{"compound": "Hg₉O", "space_group": "R3̄m, rhombohedral", "system": "wavelength: 633, thickness: 10", "method": "DFT (r2SCAN)", "yellowness (b*)": -10, "CIELAB chroma C*_ab": 11, "solar absorptance α_s (flat surface) [%]": 40, "light transmittance τ_v of a layer of thickness 10 nm under daylight illumination [%]": 36, "hyperbolic bandwidth [eV]": 0.00, "reflectance contrast between polarisations at 633 nm [points]": 52}